Computed values

When AgBa<sub>2</sub>Cd<sub>3</sub> [R-3m, #166] is calculated with SevenNet-l3i5 (machine-learned potential), the frequency of the lowest Γ-point optical mode (negative values denote imaginary frequencies) is 19.22 cm-1. We ran PBEsol on CNVZr<sub>2</sub> [C2, #5] and found that its electron-phonon resistivity at 300 K is 64.0 μΩ-cm.